According to RPBE ΔSCF on r2SCAN+rVV10 geometries, a Se atom (bonded to 2 H, and to Ti of the surface) of intact adsorbed H2Se on clean TiN(100) slab (adsorbate coverage of 0.86 per nm²) (remark: its lab check passed, but had no case like this; its calibration, in a metal, may not carry over) has a Se 3d5/2 core-level binding energy (CLBE, Fermi-level reference, aligned to one measured peak) of 56.61 eV.